## 2×1-reconstructed clean Si(001) surface at +3.0% biaxial in-plane strain, neutral Bi atom on Si's site, periodic surface cell, 2.51 nm²
RPBE//r2SCAN+rVV10 results
remark: r2SCAN+rVV10 missed its lab check; a bare dimer is flat rather than buckled in some state; a structure isn't fully relaxed; includes a rearrangement of the surface; on this stretched face a flat dimer may be lower; the reference has a trapped carrier, so it depends on that one's depth
layer-9-to-layer-3 segregation energy, beneath-dimer-row position, negative values favour segregation: -0.11 eV